1. HgInPTe (R3m, #160), (10-10) biaxial strain, ε = +1.5%: HSE12s energy relative to the unstrained structure 4.091 meV atom⁻¹, half-trace of the in-plane stress tensor (compression negative) 1.440 GPa
2. c-zirconium(IV) nitride, (110) biaxial strain, ε = +0.5%: GGA-PBEsol energy relative to the unstrained structure 0.787 meV atom⁻¹, half-trace of the in-plane stress tensor (compression negative) 2.315 GPa
3. ordered Cd0.5Zn0.5S (P3m1, #156), (0001) biaxial strain, ε = -1%: GGA-PBEsol energy relative to the unstrained structure 1.835 meV atom⁻¹, half-trace of the in-plane stress tensor (compression negative) -1.155 GPa
4. Ti4MoWC4 (Pm), +1.5% biaxial strain in the (001) plane: PET-MAD-S 1.6 (machine-learned potential) energy relative to the unstrained structure 6.418 meV atom⁻¹, half-trace of the in-plane stress tensor (compression negative) 5.780 GPa
5. gamma′-trinickel aluminide, (001) biaxial strain, ε = -0.8%: MACE-MPA-0 (machine-learned potential) energy relative to the unstrained structure 0.718 meV atom⁻¹, half-trace of the in-plane stress tensor (compression negative) -1.323 GPa
6. Cu2ZnSnS4 (I-42m), +0.75% uniaxial strain along [100]: N12 energy relative to the unstrained structure 0.140 meV atom⁻¹, σ (uniaxial, tension positive) 0.410 GPa
7. tetradymite-type Sb2SeTe2, +6.75% shear deformation between [1-100] and [0001]: optB88-vdW energy relative to the unstrained structure 6.438 meV atom⁻¹, shear stress σ_s 0.725 GPa
8. Si (Ia-3), -1.6% biaxial strain in the (001) plane: GGA-PBEsol energy relative to the unstrained structure 5.491 meV atom⁻¹, half-trace of the in-plane stress tensor (compression negative) -3.149 GPa
9. RbNaS (P4/nmm, #129), +1% [001] uniaxial strain, lateral dimensions fixed: r²SCAN energy relative to the unstrained structure 0.130 meV atom⁻¹, σ (uniaxial, tension positive) 0.372 GPa
10. wurtzite indium phosphide (P63mc, #186), under uniaxial strain of +0.75% in the [1-100] direction: GGA-PBEsol energy relative to the unstrained structure 0.375 meV atom⁻¹, σ (uniaxial, tension positive) 0.661 GPa
11. In5AlP4As2 (P3m1), +2.4% biaxial strain in the (0001) plane, other dimensions held: r²SCAN energy relative to the unstrained structure 14.35 meV atom⁻¹, half-trace of the in-plane stress tensor (compression negative) 3.531 GPa
12. ordered Mg0.4Cd0.4Hg0.2Te (Imm2, #44), (100) biaxial strain, ε = +0.8%: MACE-MPA-0 (machine-learned potential) energy relative to the unstrained structure 0.831 meV atom⁻¹, half-trace of the in-plane stress tensor (compression negative) 0.463 GPa